We ran DFT-PBEsol on Al2InNP2 [P3m1, no. 156] and found that its density is 3.651 g/cm3, its nearest-neighbor distance averaged over all atoms is 2.167 angstrom, its a-axis lattice constant is 3.751 angstrom, its unit cell dimension c is 9.137 angstrom and its mean distance d_avg of the 4 nearest atoms from the N site is 2.164 angstrom. When ZrTaCN [P3m1] is calculated with DFT (r2SCAN) (remark: without LO-TO splitting), the highest-frequency Γ mode without LO–TO splitting is 710 cm⁻¹. We ran PET-OMAD-S (machine-learned potential) on BiSc [Fm-3m, no. 225] (on the lattice of ScSb) and found that its polycrystalline longitudinal sound velocity is 3.974 km/s, its transverse elastic wave velocity in the polycrystal is 2.160 km/s and its Debye temperature from elastic wave velocities is 247.3 K. We ran optB86b-vdW on AlIn2N3 [I-4m2, no. 119] and found that its volume per atom is 13.8 A^3/atom.